[PBEsol] Cr4ZnGa in P4/nmm, tetragonal (remark: not the ground state; doubtful): elastic Debye temperature = 493.9 K
[r2SCAN] FeSc2Si2 in Immm, orthorhombic: elastic Debye temperature = 606.8 K
[PBEsol] LaSc2O4 in Cmcm, orthorhombic: elastic Debye temperature = 568.1 K
[r2SCAN] Nb3Rh in Cmcm: elastic Debye temperature = 363.6 K
[r2SCAN] ordered KIn0.5Ga0.5Sb in Cm, monoclinic: elastic Debye temperature = 155.9 K
[AM05] LaCsSeTe in R3m, rhombohedral: elastic Debye temperature = 178.2 K
[PBEsol] TiNi7 in P-6m2, hexagonal: elastic Debye temperature = 463.1 K
[r2SCAN] Rb2HCl in P4/mmm: elastic Debye temperature = 185.4 K
[PBEsol] Hf2NbGa in Cmcm, orthorhombic: elastic Debye temperature = 268.6 K
[r2SCAN] Au2AgPd2Zn2 in C2/m, monoclinic: elastic Debye temperature = 197.4 K
[PET-MAD-S 1.6 (machine-learned potential)] In5GaSb6 in C222: elastic Debye temperature = 202.7 K
[LDA] AuInS2 in P4_2/m, tetragonal (remark: doubtful: it relaxed to a cell whose proportions differ from the given one's by over 8%): elastic Debye temperature = 112.1 K
[r2SCAN] PtPdGeSi in P4mm, tetragonal: elastic Debye temperature = 325.1 K
[r2SCAN] TiMo5 in Cmmm, orthorhombic: elastic Debye temperature = 453.6 K
[PET-OMat-S (machine-learned potential)] ScPd2Sb in P63/mmc: elastic Debye temperature = 242.6 K
[LDA] Sc2Se2Te in Immm: elastic Debye temperature = 286.4 K